Computed values

Within r²SCAN+U, at the ground state's structure, Ca1 Li3 N4 P1 Sr1 (P2_1, no. 4) (site: Sr) is found to have an estimated depth of Ce³⁺'s 5d level below the conduction band of 0.65 eV. Within r²SCAN+U, at the ground state's structure, Al4 B1 Ga1 La6 O24 Sc4 (I-4c2, no. 120) is found to have an estimated depth of Ce³⁺'s 5d level below the conduction band of 0.36 eV. GdLu2Al5O12 (I41/acd) was studied in PBEsol, at the ground state's structure, where its estimated depth of Ce³⁺'s 5d level below the conduction band equals 0.67 eV. Within PBEsol, at the ground state's structure, Cs2 Lu1 S8 Si2 Y1 (P2_1, no. 4) is found to have an estimated depth of Ce³⁺'s 5d level below the conduction band of 0.66 eV.